| formula | space group | system | functional | result |
|---|---|---|---|---|
| KLaO2 | P63/mmc | at 10 GPa | HSE06 hybrid DFT | calculated minimum direct energy gap 5.185 eV; Hill shear modulus 46.83 GPa; Young's modulus E in the Hill approximation 123.4 GPa; second-order elastic constant C11 216.4 GPa; second-order elastic constant C12 98.30 GPa; second-order elastic constant C13 68.88 GPa |
| monoclinic C7H6N2 | P21 | at 1 GPa | HSE06+D3 | calculated minimum direct energy gap 4.475 eV |